First-principles data

According to PBEsol ΔSCF on r²SCAN+rVV10 geometries, a surface N atom (bonded to 2 H and Si, and to In of the adsorbate; donating an H bond to N; level with the adsorbate-free surface's top heavy atom) beside the adsorbed product of the step N-H* + InMe3 → N-InMe2* + CH4 on β-Si3N4(0001) with 6.0 NH2 and 6.0 NH per nm² (coverage 0.67 per nm²) (remark: its lab check passed, but had no case like this; the product may have lower forms) has a core-level N 1s binding energy (from the vacuum level of the adsorbate-free surface, calibrated to one measured line) of 402.50 eV and a core-level N 1s binding-energy shift (relative to the substrate's own line) of 1.95 eV. According to PBEsol ΔSCF on r²SCAN+rVV10 geometries, an N atom (in C8H26N4Zr; bonded to H, 2 C and Zr; donating an H bond to O; one of 2 alike) of reacted Zr(NMe2)4 (turned into C8H26N4Zr (with H2 from the slab, on O)) on amorphous SiO₂ surface with OH at an areal density of 4.1 nm⁻² (adsorbed at a surface density of 0.69 × 10¹⁴ per cm²) (remark: its lab check passed, but had no case like this; one small patch, and a learned potential made the glass; the surface is metastable, as it has a lower form; other products may be lower) has a core-level N 1s binding energy (from the vacuum level of the adsorbate-free surface, calibrated to one measured line) of 405.38 eV.